Calculated properties

* a free-standing (101) film of 6 cation layers cut from anatase (I41/amd) TiO2, 2×1 cell, bare, doped with 1 Sr for Ti and 1 O vacancy per 39 Å² cell, dopants in the second cation layer: LDA on r2SCAN+rVV10 geometries (remark: the same calculation in r2SCAN+rVV10 missed its lab check) ΔE$_{seg}$ from the slab center, negative if favorable -0.471 eV per Sr
* HfN [Fm$\bar{3}$m], diffusion of interstitial chlorine, at the highest saddle point of the 3D migration path, Cl with 4 N and 4 Hf neighbors and host N off-site, while at the energy minimum Cl displaces one N and sits on its site: DFT (r2SCAN) lower vibrational energy ħω of Cl perpendicular to the migration path (host atoms fixed) 64 meV, upper local-mode energy ħω_⊥ of chlorine transverse to the path (frozen host) 64 meV
* clean NiSi(010) slab (Miller indices referred to the Pnma cell with b shortest), C atom (bonded to O and Cr; one of 5 alike) of intact adsorbed Cr(CO)6, at a coverage of 0.89/nm²: r2SCAN+rVV10 (remark: the thin slab distorts; the surface is metastable, as it has a lower form; at best metastable, as a reacted form is lower) d_C-O 1.14 Å, d_C-Cr 1.87 Å, perpendicular height above the outermost heavy atom of the adsorbate-free substrate 4.8 Å
* lone niobium adatom on Nb(100): RPBE (remark: the same calculation in r2SCAN+rVV10 missed its lab check on barriers) adatom migration barrier for hopping in the most favourable direction 0.847 eV
* Mo$_{3}$Al [Pm$\bar{3}$n], tantalum diffusing by the vacancy mechanism, substituting for Mo, as a complex with a vacant Mo site: DFT (r2SCAN) tantalum Bader net charge in the minimum-energy state 0.52 e, Ta magnetic moment in the lowest-energy configuration 0 Bohr magnetons, ground-state relaxation volume -1.9 Å^3, nearest tantalum-molybdenum separation in the lowest-energy state 2.60 Å, nearest tantalum-aluminum separation in the lowest-energy state 2.73 Å
* HfZrO$_{4}$ [Pc], interstitial hydrogen neighboring tantalum substituting for hafnium, total magnetic moment 1 μB for q = -1 and 0 μB for q = -2, metastable configuration at q = -2: HISS (remark: a lower electronic state was found; the host also self-traps holes; such values missed their lab check) emission FWHM at 0 K for hole capture in charge state -2 0.49 eV
* FeAl [Pm-3m], in tension along [111], other stresses relaxed: DFT (r2SCAN) (remark: a lower, probably false magnetic state was set aside; run without spin, though a magnetic state lies lower at the highest stress) ε$_{trans}$ along [1$\bar{1}$0] at ε$_{axial}$ = +1% -0.2 %, ε$_{trans}$ along [1$\bar{1}$0] at ε$_{axial}$ = +2.5% -0.5 %, ε$_{trans}$ along [1$\bar{1}$0] at ε$_{axial}$ = +5% -0.9 %, ε$_{trans}$ along [1$\bar{1}$0] at ε$_{axial}$ = +7.5% -1.3 %, ε$_{trans}$ along [1$\bar{1}$0] at ε$_{axial}$ = +10% -1.8 %, ε$_{trans}$ along [1$\bar{1}$0] at ε$_{axial}$ = +12.5% -2.3 %
* the reaction CH3CH(CH2)CH3* → CH3C(CH2)CH3* + H* on Al-terminated θ-CuAl2(001) precovered with 8.2 N per nm², 1.46 nm² cell: harmonic transition-state theory on r2SCAN+rVV10//rev-vdW-DF2 (remark: the same calculation in rev-vdW-DF2 missed its lab check on clean surfaces' barriers; the surface itself rearranges; the layer rearranges into a higher form than its reference, and a lower one may exist; the layer rearranges into a lower form than its reference; the layer has a lower arrangement that the search missed; the search may have missed a lower arrangement of the layer; may include a further rebuilding of the surface) log10 of the reverse rate constant in s⁻¹ at 300 °C, per site at unit coverages 4.3
* hydroxylated monoclinic HfO2(001), with 7.6 bridging OH per nm², surface O atom (bonded to 2 Hf, and to C of the adsorbate; accepting an H bond from O; 0.1 Å below the adsorbate-free surface's top heavy atom) beside intact adsorbed hexafluoroacetylacetone (enol), coverage 0.95 per nm²: r2SCAN on r2SCAN+rVV10 geometries (remark: at best metastable, as a reacted form is lower) Bader charge on O in the ground state -1.23 e, Bader charge of O with the core hole (hole charge included) -0.74 e
* Mg$_{3}$CdTe$_{4}$ [P$\bar{4}$3m], lithium substituting for magnesium, ordered phase of the alloy: hybrid DFT (HSE06) (remark: not checked against measurements) most positive stable charge 1 e, lowest stable charge state q -1 e
* GaP (F-43m) with Te on 6.25% of the P sites (1.5×10²¹ cm⁻³), periodic array of neutral dopants, at the undoped r2SCAN lattice, no spin-orbit coupling: DFT (r2SCAN) (remark: not checked against measurements) calculated energy gap of the pure host crystal 1.848 eV
* ClF$_{3}$ on pristine hexagonal wurtzite ZnO(10$\bar{1}$0), 0.75 intact molecules per nm²: r2SCAN+rVV10 (remark: at best metastable, as a reacted form is lower in r2SCAN+rVV10) min. d(F–Zn), adsorbate F to surface Zn 2.02 Å, min. d(Cl–O), adsorbate Cl to surface O 1.89 Å, largest Cl-F bond length change, adsorbed minus free molecule 0.201 Å
* RhSi [Pnma], added In atom, having taken the site of one Si, which it pushed off: DFT (r2SCAN) net Bader charge of indium 0.72 e, atomic magnetic moment of indium 0 Bohr magnetons, V$_{rel}$ 23.5 Å^3, shortest In-Rh interatomic distance 2.58 Å, shortest In-Si interatomic distance 2.74 Å
* rutile (TiO$_{2}$), nickel substituting for titanium, charge +1, spin 1/2, about C1 symmetry, nucleus: O with 3 Ti at 1.89 to 2.05 Å, 2.78 Å from the atom with the most spin, mean of 2 alike: r2SCAN on HSE06 geometries (remark: this charge is never the stable one; the ground state is unsure) ¹⁷O NQCC 1.31 MHz, ∫(ρ↑ − ρ↓) dV over the atom's Voronoi cell 0.029 electrons
* Sb interstitial in a-Pd$_{80}$Si$_{20}$, inserted into the largest voids, then relaxed, average over sites: RPBE on r2SCAN geometries (remark: the same calculation in r2SCAN missed its lab check; a learned potential made the glass; single hops understate the barrier to diffusion) min E$_{m}$ (single hop) 0.79 eV
* (111) face of bare aluminum, ordered monolayer of the sulfonic acid C8H18O3S (R-SO3H → RSO3* + ½ H2, R = octyl), 3.63 × 10¹⁴ molecules/cm², 1 per cell: optB88-vdW on rev-vdW-DF2 geometries (remark: not checked against measurements; a thicker slab binds a little more weakly) SAM formation energy per molecule vs the unfunctionalized surface and gas-phase precursor (negative if exothermic) -3.16 eV